compound  symmetry  system  functional  result
InNa2AgO2  I4mm  -  r2SCAN+D4  volume 16.8 Å³ per atom
Sc2InN3  P-3m1  under an applied pressure of 3 GPa  GGA-PBE  static permittivity 45.8
ordered In0.5Ga0.5Sb0.5As0.5  Cm  -  MACE-MPA-0 (machine-learned potential)  volume 29.7 Å³ per atom
In5ScN6  P31m  -  GFN1-xTB (tight binding)  lowest optical phonon at the zone centre (negative if imaginary) 72.10 cm⁻¹